Calculated properties

Task: estimate the transition-state theory on ωB97M-V//r2SCAN+rVV10 result for H2 adsorbed on β-Si3N4(0001) with 6.0 OH and 6.0 NH per nm², carrying the product of Ru(dmbd)(CO)3 → Ru(dmbd)(CO)2* + CO (1.50 nm² cell, gas at 10 Pa) (remark: not checked against measurements; the slab has a lower form).
Answer: log10 of the equilibrium site occupancy (fraction of sites) by the intact molecule at 250 °C, neglecting reactions -7.6

Q: What does transition-state theory on r2SCAN+rVV10 give for (benzene)(1,3-cyclohexadiene)ruthenium adsorbed on a full inhibitor layer of (dimethylamino)trimethylsilane (bound by SiMe3(NMe2) → SiC5H14N* + ½ H2; 1.9 per nm²) on clean ruthenium (0001) surface (1.57 nm² cell, gas at 10 Pa) (remark: not checked against measurements; with estimated vibrations)?
A: The log10 of the equilibrium site occupancy (fraction of sites) by the intact molecule at 250 °C, neglecting reactions is -8.7.

Task: estimate the transition-state theory on HSE06-D3(BJ)//r2SCAN+rVV10 result for (cyclopentadienyl)tris(dimethylamido)hafnium adsorbed on a full inhibitor layer of (dimethylamino)trimethylsilane (bound by SiMe3(NMe2) + H* → SiC3H9* + C2H7N; 2.8 per nm²), less one molecule per cell, on a-SiO2 (4.1 OH/nm²) (1.45 nm² cell, gas at 10 Pa) (remark: not checked against measurements; one patch of a glass that a learned potential made; the slab has a lower form; with estimated vibrations).
Answer: log10 of the equilibrium site occupancy (fraction of sites) by the intact molecule at 250 °C, neglecting reactions -8.2

Task: estimate the transition-state theory on r2SCAN+rVV10 result for MoO2Cl2 adsorbed on a full inhibitor layer of HCOOH (bound by HCOOH → CHO2* + ½ H2; 5.6 per nm²), less one molecule per cell, on bare TiN(100) surface (1.78 nm² cell, gas at 10 Pa) (remark: not checked against measurements; with estimated vibrations).
Answer: log10 of the equilibrium site occupancy (fraction of sites) by the intact molecule at 400 °C, neglecting reactions 0.0

Task: estimate the transition-state theory on r2SCAN+rVV10 result for H2 adsorbed on amorphous HfO2 with 6.7 OH per nm², carrying the product of O-H* + RuO4 → O-RuO3(OH)* (1.19 nm² cell, gas at 10 Pa) (remark: not checked against measurements; one patch of a glass that a learned potential made).
Answer: log10 of the equilibrium site occupancy (fraction of sites) by the intact molecule at 250 °C, neglecting reactions -7.1

Task: estimate the transition-state theory on rev-vdW-DF2//r2SCAN+rVV10 result for (cyclopentadienyl)trimethoxohafnium adsorbed on a full inhibitor layer of bis(dimethylamino)dimethylsilane (bound by SiMe2(NMe2)2 → SiC4H12N* + C2H6N*; 1.3 per nm²) on clean tungsten (110) surface (1.48 nm² cell, gas at 10 Pa) (remark: not checked against measurements; with estimated vibrations).
Answer: log10 of the equilibrium site occupancy (fraction of sites) by the intact molecule at 250 °C, neglecting reactions -10.2

Q: What does transition-state theory on optB88-vdW//r2SCAN+rVV10 give for dicarbonyl(methylcyclopentadienyl)(nitrosyl)molybdenum adsorbed on a full inhibitor layer of acetic acid (bound by AcOH + OH* → C2H3O2* + H2O; 5.4 per nm²) on a-Al2O3 (7.2 OH/nm²) (1.11 nm² cell, gas at 10 Pa) (remark: not checked against measurements; one patch of a glass that a learned potential made; the reference layer relaxed to a lower form; the slab has a lower form; with estimated vibrations)?
A: The log10 of the equilibrium site occupancy (fraction of sites) by the intact molecule at 250 °C, neglecting reactions is -6.8.

Task: estimate the transition-state theory on rev-vdW-DF2//r2SCAN+rVV10 result for MoO2Cl2 adsorbed on a full inhibitor layer of hexanethiol (bound by HexSH → C6H13* + S* + ½ H2; 2.6 per nm²) on clean molybdenum (110) surface (1.54 nm² cell, gas at 10 Pa) (remark: not checked against measurements; the inhibitors move aside, over an unknown barrier; with estimated vibrations).
Answer: log10 of the equilibrium site occupancy (fraction of sites) by the intact molecule at 400 °C, neglecting reactions 0.0